Task: estimate the HSE result for the (010) surface of YAgSnTe3 (P21/m) (8.5 Å film).
Answer: ionization potential 5.46 eV

Task: estimate the HSE result for Pb2SnS3 (010) (Imm2) (t_film = 8.8 Å).
Answer: ionization potential 3.94 eV

Task: estimate the HSE12s result for the (11-20) surface of KRhF6 (R-3) (11.2 Å film).
Answer: ionization potential 10.43 eV

Task: estimate the GGA-PBEsol result for ScGaO3 (001) (C2/c) (t_film = 5.3 Å).
Answer: ionization potential 6.38 eV